DFT results

Crystal & Symmetry & Functional & σ$_{abs}$/V for a small spherical nanoparticle in water at λ = 400–700 nm [μm²/μm³] & σ$_{abs}$/V for a small spherical nanoparticle in water at λ = 700–1350 nm [μm²/μm³] \\
\hline
Cu3Au-type Ni$_{3}$Sn & - & r²SCAN & 22 & 2.7 \\
SrCuZn$_{11}$ & C2/m, #12 & r²SCAN & 9.9 & 2.7 \\
La$_{2}$Ir$_{3}$CuAs$_{4}$ & P$\bar{4}$m2, #115 & r²SCAN & 16 & 8.1 \\
YNi2Al & Pmma & r²SCAN & 19 & 4.8 \\
CaPtAl$_{2}$Si & I4mm, #107 & r²SCAN & 12 & 6.7 \\
LaMnSi & P4/nmm, #129 & r²SCAN & 15 & 5.2 \\
Ca2Pt4Ge3As & P-4m2 & r²SCAN & 28 & 4.5 \\
Nb$_{2}$PtZn & Pmmm, #47 & r²SCAN & 13 & 5.1 \\